DFT results

- amorphous InGaZnO4 (cooled at 270 K/ps), O atom (bonded to 1 In, 1 Ga and 2 Zn; 3.18 Å from the defect) at an O vacancy holding one H (charge +1; as H on metal; the missing O was bonded to 1 In and 3 Zn; nearest metals Zn at 1.9 Å, Zn at 2.3 Å, In at 2.6 Å, Zn at 2.9 Å and Ga at 3.2 Å): LAK on r²SCAN geometries (remark: such values missed their lab check; a learned potential made the glass; includes a lasting rearrangement of the glass) C_Q (e²qQ/h) of ¹⁷O 2.49 MHz